Computed values

Calculations on SnGeAs2 (I-42d) with OFR2 yield a V/N of 24.4 Å^3/atom.
Calculations on TaTi4S7Se3 (P3m1) with HSE06+D3(BJ) yield an average DOS within approximately ±0.4 eV of the Fermi level of 0.220 states/eV per atom.
Calculations on CoCu (P3m1) (at 2 GPa) with LAK yield a magnetic moment per atom of 0.88 μB per atom.
With SevenNet-0 (machine-learned potential), we obtain for MgGa2HfO6 (R3) a shear modulus (VRH average) of 65.20 GPa, an aggregate Young's modulus Y (VRH) of 172.2 GPa, a C11 of 278.1 GPa, a C12 of 138.6 GPa, a C13 of 95.19 GPa and a C33 of 237.6 GPa.
Calculations on K2Ta2Se3S (P3m1) with MS-B86bl yield a directionally averaged hole effective mass (harmonic mean) of 0.579 m_0.
With PBEsol, we obtain for Sc2MnCuSi4 (Amm2) a V/N of 15.0 Å^3/atom.
With SevenNet-l3i5 (machine-learned potential), we obtain for CuNi4In (P-6m2) a V/N of 12.4 Å^3/atom.
With PET-MAD-S 1.6 (machine-learned potential), we obtain for Cs6H4ClF (C2/m) a bulk modulus B of 11 GPa.
Calculations on Li3LaAs2 (P-3m1) with HSE12 yield a computed minimum direct band gap of 1.563 eV and a directionally averaged hole effective mass (harmonic mean) of 0.373 m_0.
With PET-OMat-S (machine-learned potential), we obtain for RbFeF6 (R-3m) (remark: without LO-TO splitting) a maximum zone-center phonon frequency (no LO-TO splitting) of 601 cm^-1.
Calculations on CaPdMn (Imma) with r2SCAN (remark: not the ground state) yield an average DOS within approximately ±0.2 eV of the Fermi level of 0.636 states/eV per atom, a spin polarisation near the Fermi level of -50.79 % and a highest spin moment of any atom of 3.808 Bohr magnetons.
Calculations on Nb3Cr (Immm) with PBEsol yield a bulk modulus B of 196 GPa.